Zr₂BaO₅ (C2/m) / SevenNet-0+D3(BJ) (machine-learned potential) / bulk modulus B 116 GPa